| Crystal | System | Functional | Remark | Result |
|---|---|---|---|---|
| intermediate in the aqueous cleavage of the Si-C bond of Si(OH)3-CH3 (a cluster model of a low-k organosilicate) by OH⁻ with N(CH3)4⁺ | 3 further explicit waters, etchant at 1 mol/L, its parts already together, associative path; at this point: adduct | B3LYP-D4/C-PCM | - | Si–C distance to the leaving group 1.888 Å |
| wurtzite Zn0.67Mg0.33O with Ti on 2.08% of the cation sites and compensating vacancies on 2.08% of the cation sites | stress-free, one quasi-random Zn30Mg16TiO48 cell | r²SCAN+rVV10 | not checked against measurements | piezoelectrically stiffened longitudinal sound velocity along the c axis 6.48 km s⁻¹ |